Compound	Case	Functional	Interatomic distance in the I–Si bond to the surface before momentum transfer [Å]	q_Bader of the kicked I (before the kick) [e]
H-terminated Si(100)-(2×1) (initially one H per dimer atom) with 1.7 H atoms per nm² replaced by I	recoil ejection of I from the surface, T = 0 K, cell area A = 1.18 nm², outward recoil ⊥ surface, outermost I bound to 1 surface Si	r²SCAN	2.48	-0.53